{"compound": "pristine (111) facet of Au", "system": "ordered monolayer of the phosphonic acid C12H24F3O3P (R-PO(OH)2 → RPO3H* + ½ H2, R = 12,12,12-trifluorododecyl), 3.43 molecules per nm², 1 per cell", "method": "r²SCAN+rVV10 on rev-vdW-DF2 geometries", "remark": "this kind of calculation missed its lab check; such changes were mostly too negative; without the herringbone reconstruction", "work function shift ΔΦ on coating [eV]": 0.07}
{"compound": "pristine (101̄0) facet of Ru", "system": "ordered monolayer of the carboxylic acid C5H10O2 (R-COOH → RCOO* + ½ H2, R = butyl), 3.49 molecules per nm², 2 per cell", "method": "r²SCAN+rVV10 on rev-vdW-DF2 geometries", "remark": "this kind of calculation missed its lab check; such changes were mostly too negative", "work function shift ΔΦ on coating [eV]": -1.26}